Simulation summary

r2SCAN+rVV10 predicts that rhombohedral TlBiS2 (space group R-3m) has a min ω_opt(Γ) of 42 cm-1 and a maximum zone-center phonon frequency with LO-TO splitting of 246 cm-1.

r2SCAN+rVV10 predicts that tetragonal RaHfS3 (space group I4/mcm) has a min ω_opt(Γ) of 40 cm-1, a maximum zone-center phonon frequency with LO-TO splitting of 450 cm-1 and an average frequency of the IR-active modes of 86 cm-1.

DFT-r2SCAN gives Sr2Cu2Br (space group P-6m2) a min ω_opt(Γ) of 52 cm-1 and a maximum zone-center phonon frequency without the nonanalytic correction of 182 cm-1.

r2SCAN+rVV10 predicts that NaBe2(BO3)F2 (space group Cc) has a min ω_opt(Γ) of 50 cm-1 and a maximum zone-center phonon frequency with LO-TO splitting of 1444 cm-1.